Formula, Space group, Method, E_f [eV atom⁻¹], measured
NaCuTe, F-43m, PBE, -0.41, -
CdFeO3, R3, r²SCAN, -1.35, -
K2GeSe3, P-1, r2SCAN+rVV10, -1.01, -
TcF4, Cmce, r2SCAN+rVV10, -2.34, -
BaZr2F10, C2/m, PBE0, -4.00, -
K2AgP, Cmcm, PBE, -0.37, -
NaTiMnH6, F-43m, PBE, -0.16, -
NaVTe2, P-3m1, PBE, -0.54, -
FeCoIr2, Pmm2, r²SCAN, -0.07, -
NdCu2Si2, I4/mmm, r²SCAN, -0.63, -
La4CuFe2O12, P-1, r2SCAN+U, -2.56, -
thortveitite-type In2Si2O7, -, HSE06, -2.35, -
NaGe2Cl5, C2, rev-vdW-DF2, -1.20, -
Heusler TiMnCo2, Fm-3m, r²SCAN, -0.38, -
Mg2(OH)3Cl, Pm, rev-vdW-DF2, -1.88, (Mg(OH)2)3MgCl2 (phase not stated): formation enthalpy -3462.2 kJ/mol (298 K)
Lu(OH)F2, Pnma, PBE, -2.96, -
Ba2BiNbO6, R-3, r2SCAN+rVV10, -2.76, -
Cu2MgO4, P2/m, r²SCAN, -1.18, -
LiTlCl2, I4/mcm, r2SCAN+rVV10, -1.63, -
Y2Ru3Ge5, Ibam, r²SCAN, -0.68, -
RuIr2B2, P6_3/mmc, r²SCAN, -0.23, -
YPd2, Fd-3m, r²SCAN, -0.81, -
LaSb, P4/mmm, r2SCAN+rVV10, -1.23, "LaSb (NaCl type, Fm-3m): formation enthalpy -70.8 kcal/mol"
RbOH, Ima2, r²SCAN, -1.38, RbOH (P21/m): formation enthalpy -418.2 kJ/mol (298.15 K)